Ca2CoGe3Pt4 (P-4m2) was studied in r2SCAN, where its resistivity times mean free path along worst axis equals 55.4 ×10⁻¹⁶ Ω m².

Within r2SCAN, Cu3Ni3Se8 (R-3m) is found to have an electrons per atom (filled shells, Cu 3d) of 9.6, a band centre from the Fermi level (filled shells, Cu 3d) of -3.05 eV, an electrons per atom (filled shells, Ni 3d) of 8.6, a band centre from the Fermi level (filled shells, Ni 3d) of -2.74 eV, an electrons per atom (filled shells, Se 4p) of 4.5 and a band centre from the Fermi level (filled shells, Se 4p) of -3.69 eV.

BaBr6Cs2Pb (P2_1/c) was studied in r²SCAN+rVV10, where its energy above hull equals 47 meV/atom, its cohesive energy equals 3.46 eV/atom, its density equals 4.37 g/cm³ and its formation energy with spin-orbit coupling equals -1.850 eV/atom.

Within r2SCAN, IInMgO6 (P-31c) is found to have an electrons per atom (filled shells, In 5s) of 0.5, a band centre from the valence band top (filled shells, In 5s) of -5.05 eV, an electrons per atom (filled shells, In 5p) of 0.7, a band centre from the valence band top (filled shells, In 5p) of -3.53 eV, an electrons per atom (filled shells, I 5p) of 1.4 and a band centre from the valence band top (filled shells, I 5p) of -6.04 eV.

Within r2SCAN, Cu2NiSc3Zn3 (P-62m) is found to have a field gradient Vzz (Zn) of 1.19 ×10²¹ V/m², a field gradient's asymmetry (Zn) of 0.62, a quadrupole coupling size (Zn) of 3.52 MHz and a highest NQR line (Zn) of 0.993 MHz.

Ba2CaGa2P4 (C2/m) was studied in r²SCAN+rVV10, where its mean Bader basin volume (Ba) equals 27.5 Å³, its mean Bader basin volume (Ca) equals 13.4 Å³, its mean Bader basin volume (Ga) equals 15.0 Å³ and its mean Bader basin volume (P) equals 31.0 Å³.

Within r2SCAN, BCsPuS4 (P-1) is found to have an energy of formation of -1.35 eV/atom.

Pd2Si3 (P6_3/mmc) was studied in r2SCAN, where its wavelength (dip in reflectance) equals 520 nm and its reflectance (dip in reflectance) equals 42 %.